Relaxed structures from a DFT study of Sn on Hf's site next to Zr on Hf's site in HfO2 (P21/c)

They can include metastable forms, forms that only their symmetry keeps from distorting, and reference structures, such as a clean host or a free molecule. Many lattices were held, and may come from another functional. Learned potentials proposed many of the starting structures, and made any amorphous part.

A supercell with the defect (46 Hf, 96 O, 1 Sn and 1 Zr atoms), relaxed in r2SCAN:
144
Lattice="-4.2489 10.3633 -5.2169 4.2489 10.3633 5.2169 11.0918 -5.1816 -5.2374" pbc="T T T"
Sn 7.76 5.352 -8.887
O 6.187 6.489 -7.982
O 6.667 3.843 -7.73
O 6.651 9.016 -7.732
O 8.484 0.878 -7.042
O 3.375 6.061 -7.037
O 8.501 6.054 -7.023
O 8.479 11.236 -7.036
Hf 5.082 4.966 -6.751
Hf 5.086 10.144 -6.755
Hf 7.31 2.372 -6.313
Hf 2.189 7.558 -6.313
Hf 7.311 7.558 -6.322
O 9.011 -1.708 -6.041
O 3.908 3.464 -6.032
O 9.024 3.464 -6.031
O -1.205 8.647 -6.023
O 3.906 8.646 -6.03
O 9.024 8.648 -6.038
O 10.805 -3.884 -5.401
O 10.846 1.263 -5.351
O 5.735 6.444 -5.356
O 10.85 11.64 -5.351
O 5.737 1.256 -5.342
O 0.622 6.435 -5.338
O 10.849 6.444 -5.344
O 0.63 11.605 -5.339
O 5.737 11.622 -5.346
O 6.222 3.926 -5.118
O 1.114 9.099 -5.109
O 6.224 9.108 -5.119
O 8.051 1.718 -4.424
O 2.939 6.894 -4.423
O 8.047 6.905 -4.425
O -2.215 12.061 -4.428
O 2.938 12.08 -4.42
O 8.049 12.086 -4.428
Hf 9.776 -2.383 -4.161
Hf 4.656 2.803 -4.14
Hf 9.768 2.807 -4.144
Hf -0.453 7.982 -4.136
Hf 4.655 7.988 -4.142
Hf 9.767 7.994 -4.144
Zr -0.485 13.156 -4.122
Hf 4.654 13.171 -4.143
Hf 9.763 13.175 -4.146
Hf 6.874 0.211 -3.706
Hf 11.977 0.219 -3.716
Hf 1.759 5.393 -3.702
Hf 6.871 5.398 -3.709
Hf 11.984 5.403 -3.712
Hf 1.76 10.576 -3.703
Hf 6.869 10.581 -3.711
Hf 11.983 10.586 -3.714
Hf 6.871 15.764 -3.71
O 8.59 -0.875 -3.428
O 3.471 4.299 -3.416
O 8.588 4.311 -3.427
O -1.607 9.481 -3.399
O 3.475 9.488 -3.42
O 8.588 9.495 -3.428
O 3.472 14.672 -3.422
O 8.585 14.668 -3.421
O 5.303 1.332 -2.732
O 10.416 1.332 -2.737
O 0.192 6.512 -2.725
O 5.3 6.512 -2.735
O 10.409 6.519 -2.737
O 0.198 11.684 -2.711
O 5.302 11.697 -2.735
O 10.412 11.703 -2.735
O 5.303 16.878 -2.731
O 5.789 -1.335 -2.506
O 0.67 3.846 -2.505
O 5.79 3.845 -2.506
O 10.904 3.848 -2.512
O 0.681 9.023 -2.495
O 5.79 9.028 -2.507
O 10.901 9.035 -2.512
O 0.676 14.216 -2.49
O 5.789 14.212 -2.508
O 2.505 0.873 -1.82
O 7.618 0.87 -1.815
O 2.503 6.048 -1.808
O 7.615 6.053 -1.817
O 12.719 6.055 -1.825
O 2.507 11.237 -1.808
O 7.616 11.237 -1.819
O 2.504 16.424 -1.813
Hf 4.22 -0.216 -1.53
Hf -0.893 4.966 -1.523
Hf 4.218 4.955 -1.525
Hf 9.334 4.967 -1.535
Hf -0.867 10.142 -1.502
Hf 4.221 10.146 -1.529
Hf 9.332 10.15 -1.535
Hf -0.891 15.338 -1.518
Hf 4.221 15.33 -1.533
Hf 1.308 2.363 -1.102
Hf 6.437 2.372 -1.095
Hf 11.555 2.377 -1.103
Hf 1.329 7.551 -1.089
Hf 6.435 7.553 -1.097
Hf 11.546 7.562 -1.102
Hf 1.327 12.741 -1.089
Hf 6.438 12.738 -1.1
Hf 1.332 17.924 -1.092
O 3.027 3.458 -0.806
O 8.156 3.463 -0.815
O 13.286 3.46 -0.824
O 3.044 8.641 -0.809
O 8.153 8.645 -0.817
O 3.043 13.83 -0.812
O 4.866 6.434 -0.12
O 9.979 6.438 -0.126
O 4.871 11.621 -0.126
O 0.242 3.937 0.108
O 5.355 3.921 0.103
O 10.475 3.927 0.098
O 0.251 9.107 0.118
O 5.356 9.103 0.108
O 10.467 9.106 0.1
O 0.242 14.299 0.115
O 5.359 14.288 0.102
O 0.245 19.517 0.129
O 2.07 6.898 0.804
O 7.182 6.896 0.793
O 12.294 6.903 0.787
O 2.07 12.087 0.802
O 7.188 12.077 0.788
O 2.071 17.267 0.8
Hf 3.787 7.991 1.087
Hf 8.899 7.987 1.075
Hf 3.789 13.174 1.079
Hf 6.001 5.394 1.512
Hf 6.008 10.578 1.51
O 2.6 4.315 1.813
O 2.609 9.497 1.798
O 7.722 9.486 1.796
O 2.607 14.677 1.8
O 4.436 6.514 2.491
O 4.439 11.694 2.473
O 4.921 9.029 2.725
Hf 3.353 10.166 3.694
